Computed values

CaTiF6 [Fm-3m], (001) surface, 4.1 Å film by PET-MAD-S 1.6 (machine-learned potential) -> surface energy 0.43 J/m²
AlCu5AgPt [R3m], (11-20) slab, 6.2-Å-thick slab by PET-OMat-S (machine-learned potential) -> surface energy 1.28 J/m²
In6N3PAs2 [P31m], (10-10) slab, 5.8-Å-thick slab by SevenNet-l3i5 (machine-learned potential) -> surface energy 0.40 J/m²
Zn2Cd2MgS5 [Cm], (010) slab, 5.9-Å-thick slab by r2SCAN+D4 -> surface energy 0.65 J/m²
TaYN2 [P63/mmc], (11-20) slab, 6.3-Å-thick slab by hybrid DFT (HSE06) (remark: doubtful: it includes the strain energy of another functional's geometry) -> surface energy 2.34 J/m²
SrLi2AsH [Cmcm], (100) slab, 8.4-Å-thick slab by LDA (VWN) (remark: doubtful: it includes the strain energy of another functional's geometry) -> surface energy 0.77 J/m²
Al2GaInP2Sb2 [Cm], (010) slab, 4.1-Å-thick slab by PET-OMAD-S (machine-learned potential) -> surface energy 0.48 J/m²
CoNiCu4 [P3m1], (11-20) surface, 6.2 Å film by EAM (force field) -> surface energy 1.86 J/m²
Ag2SeO4 [Fddd], (001) surface, 9.4 Å film by DFT (r2SCAN) -> surface energy 0.38 J/m²
Cu2CdGeS3Se [Cm], (010) surface, 7.8 Å film by PET-OMAD-S (machine-learned potential) -> surface energy 0.58 J/m²
Al4ScY3 [P4/mmm], (110) slab, 4.9-Å-thick slab by r2SCAN+D3(BJ)-ATM -> surface energy 1.26 J/m²
Na6AsBi [P-6m2], (11-20) slab, 13.1-Å-thick slab by optPBE-vdW (remark: doubtful: it includes the strain energy of another functional's geometry) -> surface energy 0.42 J/m²
In4GaAs4Sb [Cm], (010) surface, 6.5 Å film by DFT-PBEsol -> surface energy 0.55 J/m²
RuYSi [P4/nmm], (100) slab, 14.6-Å-thick slab by hybrid DFT (HSE06) (remark: doubtful: it includes the strain energy of another functional's geometry) -> surface energy 1.88 J/m²
Mn3Zn2Ga2 [C2/m], (100) surface, 4.5 Å film by PET-OMat-S (machine-learned potential) -> surface energy 1.19 J/m²
AuSrSbSe3 [P21/m], (010) slab, 8.0-Å-thick slab by HISS (remark: doubtful: it includes the strain energy of another functional's geometry) -> surface energy 0.05 J/m²
Cu3NiPt2 [C2/m], (110) slab, 10.1-Å-thick slab by DFT (r2SCAN) -> surface energy 2.24 J/m²
Y2Cu2GeSn [P3m1], (11-20) slab, 8.7-Å-thick slab by MACE-MPA-0 (machine-learned potential) -> surface energy 1.23 J/m²
Al2CoRh [Fm-3m], (110) slab, 4.1-Å-thick slab by hybrid DFT (HSE06) (remark: doubtful: it includes the strain energy of another functional's geometry) -> surface energy 2.37 J/m²
ZnIrLa [Pnma], (001) slab, 12.3-Å-thick slab by PET-OMAD-S (machine-learned potential) -> surface energy 1.29 J/m²
AgInS2 [Pna21], (100) surface, 3.5 Å film by PET-MAD-S 1.6 (machine-learned potential) -> surface energy 0.34 J/m²
Nb5Ta8 [P-1], (100) slab, 15.7-Å-thick slab by hybrid DFT (HSE06) (remark: doubtful: it includes the strain energy of another functional's geometry) -> surface energy 2.63 J/m²
AlAuScLi [F-43m], (110) slab, 9.0-Å-thick slab by WC (remark: doubtful: it includes the strain energy of another functional's geometry) -> surface energy 1.45 J/m²
Y2CN2O2 [P-3m1], (11-20) slab, 9.2-Å-thick slab by hybrid DFT (HSE06) -> surface energy 1.03 J/m²